Computed values

Q: What does hybrid DFT (HSE06) give for Cu2MoO4 (space group C2/c)?
A: The theoretical minimum direct band gap is 2.068 eV.

Q: What does G0W0+BSE give for GaBN2 (space group P3m1) (-2% (0001) biaxial strain)?
A: The index of refraction n at a wavelength of 589 nm accounting for electron-hole attraction is 2.371.

Q: What does PET-OMat-S (machine-learned potential) give for CoCeAs2 (space group P4/nmm)?
A: The mean atomic volume is 19.0 Å3/atom.

Q: What does DFT (r2SCAN) give for CuFe2Zr3 (space group Cmmm) (-1% (001) biaxial strain)?
A: The lattice constant a is 4.497 Å, the unit-cell parameter b is 13.44 Å, the lattice parameter c is 3.178 Å, the ρ is 7.759 g cm⁻³, the mean nearest-neighbour (NN) spacing is 2.723 Å and the minimum distance from Cu to its nearest neighbors is 2.753 Å.

Q: What does hybrid DFT (HSE06) give for CoPt7 (space group Fm-3m)?
A: The mean atomic volume is 14.9 Å3/atom.

Q: What does SevenNet-l3i5 (machine-learned potential) give for Ni4ZrHf (space group F-43m)?
A: The Voigt–Reuss–Hill shear modulus is 51.96 GPa, the Young's modulus E in the Hill approximation is 142.0 GPa, the elastic tensor component C11 is 232.1 GPa, the elastic tensor component C12 is 150.4 GPa, the elastic tensor component C44 is 61.08 GPa and the Poisson's ratio ν_H in the Hill approximation is 0.367.

Task: estimate the DFT (r2SCAN) result for AuMo2 (space group I4/mmm).
Answer: mean atomic volume 16.1 Å3/atom

Task: estimate the DD-r2SCANH result for ZnGa2SnO6 (space group R3).
Answer: E_onset (α = 10 μm⁻¹) 5.784 eV, reflectivity R(λ = 589 nm) 9.235 %, 589 nm refractive index 1.873, 589 nm extinction coefficient 0.000, 193 nm refractive index 2.148 and 193 nm extinction coefficient 0.250

Task: estimate the DFT (r2SCAN) result for TaHf7 (space group I4/mmm) (on the lattice of TaNb7).
Answer: theoretical E_gap 0.00 eV

Task: estimate the TM result for Mn7Si (space group Fm-3m) (remark: doubtful).
Answer: net magnetic moment μ 1.79 μ_B/atom

Task: estimate the rMS-RPBEl result for In3Ra2BaSi3H3 (space group R3).
Answer: formation enthalpy -0.27 eV atom⁻¹

Q: What does DFT-PBEsol give for AuInSn4 (space group I-4m2)?
A: The mean atomic volume is 25.1 Å3/atom.